DFT results

Br_Te (site 1 of 2) in Y8SbTe4Se3 (space group R-3m) (site fraction 1/8) was studied in PBEsol, where its N(E) within ~0.4 eV of EF equals 0.473 states/eV per atom.
MnNi3S4 (space group P-43m) was studied in HSE06, where its N(E) within ~0.4 eV of EF equals 0.367 states/eV per atom.
A neutral Sr vacancy in Sr2Fe2OSe2F2 (space group I4/mmm) (36-atom cell) was studied in r2SCAN+rVV10, where its N(E) within ~0.4 eV of EF equals 0.228 states/eV per atom, its near-EF spin polarization equals -86.01 %, its total magnetic moment per cell equals 34 Bohr magnetons and its largest on-site spin moment equals 3.581 Bohr magnetons.
V_Mo^× (site 2 of 2) in Mo2Ir3Rh3 (space group P-6m2) (24-site supercell) was studied in r2SCAN+rVV10+SOC, where its N(E) within ~0.4 eV of EF equals 0.679 states/eV per atom.